| Compound | Symmetry | System | Functional | Remark | Result |
|---|---|---|---|---|---|
| CaY2Te3 | P-3m1 | (11-20) surface, 10.9 Å film | PBEsol | - | DOS near EF (about ±0.2 eV) 0.557 states/eV per atom |
| 1T''-vanadium(IV) telluride | - | 2D sheet, 1L | HSE03 | - | DOS near EF (about ±0.2 eV) 0.371 states/eV per atom; spin polarisation of the electronic states near the Fermi level 45.60 %; maximum site-projected spin moment 1.907 μB |
| BaAu₂ | I4₁/amd | (110)-oriented surface, film thickness 7.8 Å | EV93 | doubtful: the k-mesh, or the interpolation on it, may be too coarse | DOS near EF (about ±0.2 eV) 0.329 states/eV per atom |
| Nb₂Cu₃Al | P6₃/mmc | (101̄0)-oriented surface, film thickness 12.8 Å | PBEsol | - | DOS near EF (about ±0.2 eV) 1.124 states/eV per atom |